Simulation summary

Task: estimate the r2SCAN shifted to the HSE06 gap result for K$_2$Li$_2$ZrO$_4$ (C2/m).
Answer: optical absorption edge at 1 μm⁻¹ (direct transitions only) 5.58 eV, theoretical optical absorption onset relative to E$_g$ 0.25 eV, optical absorption edge at 10 μm⁻¹ (direct transitions only) 6.26 eV, direct-transition absorption coefficient α(589 nm) 0.00 per μm and ideal solar cell efficiency for a 0.5 μm thick absorber with direct absorption only 0.0 %

Task: estimate the r2SCAN shifted to the HSE06 gap result for KEr(SO$_4$)$_2$ (P2$_1$/c) (remark: 4f levels left out).
Answer: optical absorption edge at 1 μm⁻¹ (direct transitions only) 8.06 eV, theoretical optical absorption onset relative to E$_g$ 0.05 eV, optical absorption edge at 10 μm⁻¹ (direct transitions only) 8.24 eV, direct-transition absorption coefficient α(589 nm) 0.00 per μm and ideal solar cell efficiency for a 0.5 μm thick absorber with direct absorption only 0.0 %

Task: estimate the r2SCAN+U+rVV10 shifted to the HSE06 gap result for Cs$_2$Mn$_3$Cl$_8$ (C2/m).
Answer: optical absorption edge at 1 μm⁻¹ (direct transitions only) 5.51 eV, theoretical optical absorption onset relative to E$_g$ 0.65 eV, optical absorption edge at 10 μm⁻¹ (direct transitions only) 6.46 eV, direct-transition absorption coefficient α(589 nm) 0.00 per μm and ideal solar cell efficiency for a 0.5 μm thick absorber with direct absorption only 0.0 %

Task: estimate the r2SCAN shifted to the HSE06 gap result for GaF3 (R-3c).
Answer: optical absorption edge at 1 μm⁻¹ (direct transitions only) 8.01 eV, theoretical optical absorption onset relative to E$_g$ 0.26 eV, optical absorption edge at 10 μm⁻¹ (direct transitions only) 8.43 eV, direct-transition absorption coefficient α(589 nm) 0.00 per μm and ideal solar cell efficiency for a 0.5 μm thick absorber with direct absorption only 0.0 %

Q: What does r2SCAN shifted to the HSE06 gap give for TmNpO$_4$ (R$\bar{3}$m) (remark: 4f levels left out)?
A: The optical absorption edge at 1 μm⁻¹ (direct transitions only) is 2.87 eV, the theoretical optical absorption onset relative to E$_g$ is 0.31 eV, the optical absorption edge at 10 μm⁻¹ (direct transitions only) is 2.93 eV, the direct-transition absorption coefficient α(589 nm) is 0.00 per μm and the ideal solar cell efficiency for a 0.5 μm thick absorber with direct absorption only is 5.4 %.

Q: What does r2SCAN shifted to the HSE06 gap + spin-orbit coupling give for Li$_2$TlBr$_3$ (P$\bar{4}$m2)?
A: The optical absorption edge at 1 μm⁻¹ (direct transitions only) is 4.28 eV, the theoretical optical absorption onset relative to E$_g$ is 0.55 eV, the optical absorption edge at 10 μm⁻¹ (direct transitions only) is 4.53 eV, the direct-transition absorption coefficient α(589 nm) is 0.00 per μm and the ideal solar cell efficiency for a 0.5 μm thick absorber with direct absorption only is 0.0 %.

Task: estimate the r2SCAN+rVV10 shifted to the HSE06 gap result for C$_{38}$H$_{32}$O$_4$Si$_4$ (P$\bar{1}$).
Answer: optical absorption edge at 1 μm⁻¹ (direct transitions only) 3.71 eV, theoretical optical absorption onset relative to E$_g$ 0.18 eV, optical absorption edge at 10 μm⁻¹ (direct transitions only) 3.75 eV, direct-transition absorption coefficient α(589 nm) 0.00 per μm and ideal solar cell efficiency for a 0.5 μm thick absorber with direct absorption only 0.5 %

Task: estimate the r2SCAN+U shifted to the HSE06 gap result for MgFeP$_2$O$_7$ (P$\bar{1}$).
Answer: optical absorption edge at 1 μm⁻¹ (direct transitions only) 5.57 eV, theoretical optical absorption onset relative to E$_g$ 1.25 eV, optical absorption edge at 10 μm⁻¹ (direct transitions only) 6.71 eV, direct-transition absorption coefficient α(589 nm) 0.00 per μm and ideal solar cell efficiency for a 0.5 μm thick absorber with direct absorption only 0.0 %

Task: estimate the r2SCAN+rVV10 shifted to the HSE06 gap result for C$_{10}$H$_7$CuN$_7$O (P$\bar{1}$).
Answer: optical absorption edge at 1 μm⁻¹ (direct transitions only) 3.81 eV, theoretical optical absorption onset relative to E$_g$ 0.01 eV, optical absorption edge at 10 μm⁻¹ (direct transitions only) 6.29 eV, direct-transition absorption coefficient α(589 nm) 0.00 per μm and ideal solar cell efficiency for a 0.5 μm thick absorber with direct absorption only 0.1 %

Task: estimate the r2SCAN shifted to the HSE06 gap result for Na$_3$PtGa$_3$O$_8$ (R$\bar{3}$m).
Answer: optical absorption edge at 1 μm⁻¹ (direct transitions only) 5.04 eV, theoretical optical absorption onset relative to E$_g$ 0.71 eV, optical absorption edge at 10 μm⁻¹ (direct transitions only) 5.79 eV, direct-transition absorption coefficient α(589 nm) 0.00 per μm and ideal solar cell efficiency for a 0.5 μm thick absorber with direct absorption only 0.0 %

Task: estimate the r2SCAN shifted to the HSE06 gap result for pseudolyonsite (Cu$_3$V$_2$O$_8$).
Answer: optical absorption edge at 1 μm⁻¹ (direct transitions only) 3.27 eV, theoretical optical absorption onset relative to E$_g$ 0.01 eV, optical absorption edge at 10 μm⁻¹ (direct transitions only) 3.57 eV, direct-transition absorption coefficient α(589 nm) 0.00 per μm and ideal solar cell efficiency for a 0.5 μm thick absorber with direct absorption only 2.4 %

Task: estimate the r2SCAN+rVV10 shifted to the HSE06 gap result for RbCrP$_2$Se$_2$S$_5$ (C2).
Answer: optical absorption edge at 1 μm⁻¹ (direct transitions only) 2.87 eV, theoretical optical absorption onset relative to E$_g$ 0.06 eV, optical absorption edge at 10 μm⁻¹ (direct transitions only) 3.15 eV, direct-transition absorption coefficient α(589 nm) 0.00 per μm and ideal solar cell efficiency for a 0.5 μm thick absorber with direct absorption only 6.2 %

Q: What does r2SCAN shifted to the HSE06 gap give for Rb3La3NpO8 (R-3m)?
A: The optical absorption edge at 1 μm⁻¹ (direct transitions only) is 3.33 eV, the theoretical optical absorption onset relative to E$_g$ is 0.20 eV, the optical absorption edge at 10 μm⁻¹ (direct transitions only) is 6.14 eV, the direct-transition absorption coefficient α(589 nm) is 0.00 per μm and the ideal solar cell efficiency for a 0.5 μm thick absorber with direct absorption only is 1.6 %.

Q: What does r2SCAN+rVV10 shifted to the HSE06 gap give for Cs3Sc2Cl9 (R-3c)?
A: The optical absorption edge at 1 μm⁻¹ (direct transitions only) is 5.56 eV, the theoretical optical absorption onset relative to E$_g$ is 0.16 eV, the optical absorption edge at 10 μm⁻¹ (direct transitions only) is 5.61 eV, the direct-transition absorption coefficient α(589 nm) is 0.00 per μm and the ideal solar cell efficiency for a 0.5 μm thick absorber with direct absorption only is 0.0 %.

Q: What does r2SCAN shifted to the HSE06 gap + spin-orbit coupling give for NaBiGe$_2$Cl$_8$ (P$\bar{1}$)?
A: The optical absorption edge at 1 μm⁻¹ (direct transitions only) is 2.88 eV, the theoretical optical absorption onset relative to E$_g$ is 0.26 eV, the optical absorption edge at 10 μm⁻¹ (direct transitions only) is 2.91 eV, the direct-transition absorption coefficient α(589 nm) is 0.00 per μm and the ideal solar cell efficiency for a 0.5 μm thick absorber with direct absorption only is 5.4 %.

Task: estimate the r2SCAN+U shifted to the HSE06 gap result for MnAsO$_4$·H$_2$O (C2/c).
Answer: optical absorption edge at 1 μm⁻¹ (direct transitions only) 3.95 eV, theoretical optical absorption onset relative to E$_g$ 0.14 eV, optical absorption edge at 10 μm⁻¹ (direct transitions only) 4.85 eV, direct-transition absorption coefficient α(589 nm) 0.00 per μm and ideal solar cell efficiency for a 0.5 μm thick absorber with direct absorption only 0.1 %

Task: estimate the r2SCAN shifted to the HSE06 gap result for GdTm(PO$_4$)$_2$ (I$\bar{4}$m2) (remark: 4f levels left out).
Answer: optical absorption edge at 1 μm⁻¹ (direct transitions only) 7.97 eV, theoretical optical absorption onset relative to E$_g$ 0.10 eV, optical absorption edge at 10 μm⁻¹ (direct transitions only) 9.44 eV, direct-transition absorption coefficient α(589 nm) 0.00 per μm and ideal solar cell efficiency for a 0.5 μm thick absorber with direct absorption only 0.0 %

Task: estimate the r2SCAN shifted to the HSE06 gap result for BaGaON (Pca2$_1$).
Answer: optical absorption edge at 1 μm⁻¹ (direct transitions only) 3.40 eV, theoretical optical absorption onset relative to E$_g$ 0.36 eV, optical absorption edge at 10 μm⁻¹ (direct transitions only) 4.56 eV, direct-transition absorption coefficient α(589 nm) 0.00 per μm and ideal solar cell efficiency for a 0.5 μm thick absorber with direct absorption only 1.8 %

Q: What does r2SCAN shifted to the HSE06 gap give for LuGaO$_3$ (P6$_3$/mmc)?
A: The optical absorption edge at 1 μm⁻¹ (direct transitions only) is 4.60 eV, the theoretical optical absorption onset relative to E$_g$ is 0.36 eV, the optical absorption edge at 10 μm⁻¹ (direct transitions only) is 5.94 eV, the direct-transition absorption coefficient α(589 nm) is 0.00 per μm and the ideal solar cell efficiency for a 0.5 μm thick absorber with direct absorption only is 0.0 %.

Task: estimate the r2SCAN+rVV10 shifted to the HSE06 gap result for ordered K$_{1.5}$Li$_{0.5}$Se (Ibam).
Answer: optical absorption edge at 1 μm⁻¹ (direct transitions only) 3.04 eV, theoretical optical absorption onset relative to E$_g$ 0.08 eV, optical absorption edge at 10 μm⁻¹ (direct transitions only) 3.77 eV, direct-transition absorption coefficient α(589 nm) 0.00 per μm and ideal solar cell efficiency for a 0.5 μm thick absorber with direct absorption only 4.2 %

Task: estimate the r2SCAN+rVV10 shifted to the HSE06 gap result for AgMn(IO3)3 (P-1).
Answer: optical absorption edge at 1 μm⁻¹ (direct transitions only) 3.41 eV, theoretical optical absorption onset relative to E$_g$ 0.03 eV, optical absorption edge at 10 μm⁻¹ (direct transitions only) 3.93 eV, direct-transition absorption coefficient α(589 nm) 0.00 per μm and ideal solar cell efficiency for a 0.5 μm thick absorber with direct absorption only 1.6 %

Q: What does r2SCAN+U shifted to the HSE06 gap give for ThV$_2$O$_6$ (C2/m)?
A: The optical absorption edge at 1 μm⁻¹ (direct transitions only) is 2.89 eV, the theoretical optical absorption onset relative to E$_g$ is 0.21 eV, the optical absorption edge at 10 μm⁻¹ (direct transitions only) is 2.98 eV, the direct-transition absorption coefficient α(589 nm) is 0.00 per μm and the ideal solar cell efficiency for a 0.5 μm thick absorber with direct absorption only is 5.5 %.

Task: estimate the r2SCAN shifted to the HSE06 gap result for Sr$_2$(OH)$_2$ICl (P3m1).
Answer: optical absorption edge at 1 μm⁻¹ (direct transitions only) 5.67 eV, theoretical optical absorption onset relative to E$_g$ 1.30 eV, optical absorption edge at 10 μm⁻¹ (direct transitions only) 5.94 eV, direct-transition absorption coefficient α(589 nm) 0.00 per μm and ideal solar cell efficiency for a 0.5 μm thick absorber with direct absorption only 0.0 %

Q: What does r2SCAN shifted to the HSE06 gap give for NaSi$_2$N$_3$ (Cmc2$_1$)?
A: The optical absorption edge at 1 μm⁻¹ (direct transitions only) is 6.54 eV, the theoretical optical absorption onset relative to E$_g$ is 0.78 eV, the optical absorption edge at 10 μm⁻¹ (direct transitions only) is 6.90 eV, the direct-transition absorption coefficient α(589 nm) is 0.00 per μm and the ideal solar cell efficiency for a 0.5 μm thick absorber with direct absorption only is 0.0 %.

Task: estimate the r2SCAN shifted to the HSE06 gap result for BaSO$_4$ (P2$_1$/c).
Answer: optical absorption edge at 1 μm⁻¹ (direct transitions only) 8.42 eV, theoretical optical absorption onset relative to E$_g$ 0.56 eV, optical absorption edge at 10 μm⁻¹ (direct transitions only) 8.58 eV, direct-transition absorption coefficient α(589 nm) 0.00 per μm and ideal solar cell efficiency for a 0.5 μm thick absorber with direct absorption only 0.0 %

Task: estimate the r2SCAN+U+rVV10 shifted to the HSE06 gap result for MnAl$_2$I$_2$Cl$_6$ (C2/m).
Answer: optical absorption edge at 1 μm⁻¹ (direct transitions only) 5.16 eV, theoretical optical absorption onset relative to E$_g$ 0.42 eV, optical absorption edge at 10 μm⁻¹ (direct transitions only) 5.68 eV, direct-transition absorption coefficient α(589 nm) 0.00 per μm and ideal solar cell efficiency for a 0.5 μm thick absorber with direct absorption only 0.0 %

Q: What does r2SCAN+rVV10 shifted to the HSE06 gap give for C$_6$H$_{13}$Cl$_2$NO$_2$PtS (P$\bar{1}$)?
A: The optical absorption edge at 1 μm⁻¹ (direct transitions only) is 4.83 eV, the theoretical optical absorption onset relative to E$_g$ is 0.31 eV, the optical absorption edge at 10 μm⁻¹ (direct transitions only) is 5.45 eV, the direct-transition absorption coefficient α(589 nm) is 0.00 per μm and the ideal solar cell efficiency for a 0.5 μm thick absorber with direct absorption only is 0.0 %.

Task: estimate the r2SCAN shifted to the HSE06 gap result for PbCuP$_2$O$_7$ (P2$_1$/c).
Answer: optical absorption edge at 1 μm⁻¹ (direct transitions only) 3.99 eV, theoretical optical absorption onset relative to E$_g$ 0.05 eV, optical absorption edge at 10 μm⁻¹ (direct transitions only) 4.66 eV, direct-transition absorption coefficient α(589 nm) 0.00 per μm and ideal solar cell efficiency for a 0.5 μm thick absorber with direct absorption only 0.0 %

Q: What does r2SCAN shifted to the HSE06 gap give for EuF3 (P-3m1)?
A: The optical absorption edge at 1 μm⁻¹ (direct transitions only) is 5.16 eV, the theoretical optical absorption onset relative to E$_g$ is 0.22 eV, the optical absorption edge at 10 μm⁻¹ (direct transitions only) is 5.20 eV, the direct-transition absorption coefficient α(589 nm) is 0.00 per μm and the ideal solar cell efficiency for a 0.5 μm thick absorber with direct absorption only is 0.0 %.

Q: What does r2SCAN shifted to the HSE06 gap give for Ba$_3$(BO$_3$)(PO$_4$) (P6$_3$mc)?
A: The optical absorption edge at 1 μm⁻¹ (direct transitions only) is 5.80 eV, the theoretical optical absorption onset relative to E$_g$ is 0.80 eV, the optical absorption edge at 10 μm⁻¹ (direct transitions only) is 7.35 eV, the direct-transition absorption coefficient α(589 nm) is 0.00 per μm and the ideal solar cell efficiency for a 0.5 μm thick absorber with direct absorption only is 0.0 %.

Q: What does r2SCAN+rVV10 shifted to the HSE06 gap give for AuPaBr6 (P-1)?
A: The optical absorption edge at 1 μm⁻¹ (direct transitions only) is 2.77 eV, the theoretical optical absorption onset relative to E$_g$ is 0.06 eV, the optical absorption edge at 10 μm⁻¹ (direct transitions only) is 3.01 eV, the direct-transition absorption coefficient α(589 nm) is 0.00 per μm and the ideal solar cell efficiency for a 0.5 μm thick absorber with direct absorption only is 7.4 %.

Q: What does r2SCAN shifted to the HSE06 gap give for NaY(CO$_3$)F$_2$ (Pnma)?
A: The optical absorption edge at 1 μm⁻¹ (direct transitions only) is 8.17 eV, the theoretical optical absorption onset relative to E$_g$ is 0.83 eV, the optical absorption edge at 10 μm⁻¹ (direct transitions only) is 8.27 eV, the direct-transition absorption coefficient α(589 nm) is 0.00 per μm and the ideal solar cell efficiency for a 0.5 μm thick absorber with direct absorption only is 0.0 %.